PBEsol on HSE06 geometries run on monoclinic zirconium(IV) oxide (space group P2₁/c, No. 14), tellurium dopant on an oxygen site (Te_O), charge -1, spin 1/2, on the O site with 3 Zr at a mean 2.09 Å, about C1 symmetry, nucleus: Zr with 7 O at 2.04 to 2.39 Å and 1 Te at 3.41 Å, 4.12 Å from the atom with the most spin (remark: hardly checked against measurements for such a metal; the orbital term is left out, and may be large; the isotropic part lacks core polarization) finished: ⁹¹Zr anisotropic hyperfine coupling constant b (A∥ = a + 2b) = 1.34 MHz
DFT-HSE06 run on hafnium zirconate (space group Pc, No. 7), carbon dopant on an oxygen site paired with a carbon dopant on an oxygen site (C_O–C_O), polar orthorhombic phase, Hf and Zr in alternate (001) planes, charge +1, spin 1/2, on the O site with 2 Hf and 2 Zr at a mean 2.19 Å and the O site with 2 Hf and 2 Zr at a mean 2.19 Å, about C1 symmetry, nucleus: Zr with 5 O at 2.04 to 2.25 Å and 2 C at 2.24 to 2.27 Å, 2.24 Å from the atom with the most spin (remark: hardly checked against measurements for such a metal; this charge is never the stable one; the orbital term is left out, and may be large; the isotropic part lacks core polarization) finished: ⁹¹Zr anisotropic hyperfine coupling constant b (A∥ = a + 2b) = -9.83 MHz